crystal  space group  system  theory  ionization potential [eV]
Ba4Si2Te5Se3  P1  (001) surface, ending in Ba over Te, from the bulk band edges  r2SCAN+rVV10  3.97
SrSn4Te5(103) surface  Immm  top layer SnTe, then SnTe and SrTe, from the bulk band edges  r2SCAN+rVV10  4.03
Ag2BeSnS4(100) surface  I-4  top layer S, then S, from the bulk band edges  HSE06  7.27
AgGaSeS(110) surface  Cc  top layer S, then Ga, from the bulk band edges  r2SCAN  6.03
Zn3Ta2O8  C2/c  (11-1) surface, ending in 2 O over Zn and ZnTaO, from the bulk band edges  r2SCAN  7.89
Ba4Zr3O10(001) surface  I4/mmm  top layer O, then Ba, from the bulk band edges  r2SCAN  4.08
GaIrS(010) surface  Pmn21  top layer S, then Ir, from the bulk band edges  r2SCAN  6.60
C12H8Cl2CoN4S2  P-1  (100) surface, ending in H over Cl, half a plane of C, H, C, CS (out of C2HS), 2 C, N, half a plane of H and CHN, from the bulk band edges  HSE06  5.63
potassium metaarsenate (KAsO3)  P212121  (011) surface plane, top layer KO, then KO and O, from the bulk band edges  r2SCAN  6.46
SrGeOSe2  P212121  (103) surface, ending in SrO (out of SrO2Se) over Se, Se, OSe (out of SrO2Se) and GeSe, from the bulk band edges  HSE06  6.49
Gd3CI3(100) surface  P21/m  top layer 2 I, then Gd, from the bulk band edges  HSE06  3.20
double perovskite strontium copper tungstate(001) surface  -  top layer O, then 2 Sr, from the bulk band edges  HSE06  5.29